First-principles data

amorphous MoO3 with 4.1 OH per nm² (a model of molybdenum's native oxide), carrying the product of O-H* + MoO2Cl2 → O-MoO2Cl* + HCl, H2 adsorbed, 1.46 nm² cell by HSE06-D3(BJ)//r²SCAN+rVV10 (remark: not checked against measurements; one patch of a glass that a learned potential made; the precursor's own reaction is doubtful) => molecular adsorption energy (negative if bound) -0.04 eV
methylated a-SiO2 representing SiOCH, with surface densities of 2.8 nm⁻² for Si-CH3 and 1.4 nm⁻² for OH, tricarbonyl(1,3-cyclohexadiene)ruthenium adsorbed on a full inhibitor layer of (dimethylamino)trimethylsilane (bound by SiMe3(NMe2) + H* → SiC3H9* + C2H7N; 0.7 per nm²), 1.45 nm² of surface per supercell by rev-vdW-DF2//r²SCAN+rVV10 (remark: not checked against measurements; one patch of a glass that a learned potential made; the slab may have a lower form) => molecular adsorption energy (negative if bound) -0.58 eV
clean W(110) surface, pentakis(dimethylamido)tantalum adsorbed, 1.13 nm² of surface per supercell by r²SCAN+rVV10 (remark: the adsorbed molecule has a nearly broken bond) => molecular adsorption energy (negative if bound) -2.64 eV
bare TiN(100), tetrakis(dimethylamido)molybdenum adsorbed on a full inhibitor layer of butanethiol (bound by BuSH → C4H9S* + ½ H2; 5.6 per nm²), 1.78 nm² cell by optB88-vdW//r²SCAN+rVV10 (remark: not checked against measurements; the reference layer relaxed to a lower form) => molecular adsorption energy (negative if bound) -0.81 eV
clean Ru(0001) surface, iodoethane adsorbed, 1.01 nm² of surface per supercell by r²SCAN+rVV10 => molecular adsorption energy (negative if bound) -1.62 eV
Si(100)-(2×1), with one H on each dimer atom, AsH3 adsorbed, 1.18 nm² cell by optB88-vdW//r²SCAN+rVV10 (remark: not checked against measurements) => molecular adsorption energy (negative if bound) -0.26 eV
bare Mo(110), MoO2Cl2 adsorbed on a full inhibitor layer of trimethylamine (bound by NMe3 → C3H8N* + ½ H2; 3.3 per nm²), less one molecule per cell,, 1.54 nm² cell by optB88-vdW//r²SCAN+rVV10 (remark: not checked against measurements; a better pose may have been missed; its electronic state is in doubt) => molecular adsorption energy (negative if bound) -4.17 eV
amorphous Al2O3 with 7.2 OH per nm², MoCl5 adsorbed on a full inhibitor layer of bis(dimethylamino)dimethylsilane (bound by SiMe2(NMe2)2 + H* → SiC4H12N* + C2H7N; 1.8 per nm²), less one molecule per cell,, 1.11 nm² cell by r²SCAN+rVV10 (remark: not checked against measurements; one patch of a glass that a learned potential made; the slab has a lower form) => molecular adsorption energy (negative if bound) -1.70 eV
amorphous Si3N4 with 4.3 NH2 and 4.3 NH per nm², HfCl4 adsorbed on a full inhibitor layer of 2,2,6,6-tetramethyl-3,5-heptanedione (enol) (bound by Hthd + NH2* → C11H19O2* + NH3; 1.7 per nm²), 1.16 nm² cell by HSE06-D3(BJ)//r²SCAN+rVV10 (remark: not checked against measurements; one patch of a glass that a learned potential made; the slab has a lower form) => molecular adsorption energy (negative if bound) -0.49 eV
amorphous HfO2 with 6.7 OH per nm², bis(ethylcyclopentadienyl)ruthenium adsorbed on a full inhibitor layer of butylphosphonic acid (bound by BuPO3H2 + OH* → PC4H10O3* + H2O; 3.3 per nm²), 1.19 nm² cell by rev-vdW-DF2//r²SCAN+rVV10 (remark: not checked against measurements; one patch of a glass that a learned potential made) => molecular adsorption energy (negative if bound) -0.71 eV
amorphous Ta2O5 with 4.7 OH/nm², MoOCl4 adsorbed, 1.27 nm² of surface per supercell by ωB97M-V//r²SCAN+rVV10 (remark: not checked against measurements; includes a surface proton's move; one patch of a glass that a learned potential made; the slab has a lower form) => molecular adsorption energy (negative if bound) -1.65 eV
clean Cu(111) surface, RuO4 adsorbed on a full inhibitor layer of aniline (bound by aniline → C6H6N* + ½ H2; 5.4 per nm²), 1.48 nm² of surface per supercell by optB88-vdW//r²SCAN+rVV10 (remark: not checked against measurements) => molecular adsorption energy (negative if bound) -0.66 eV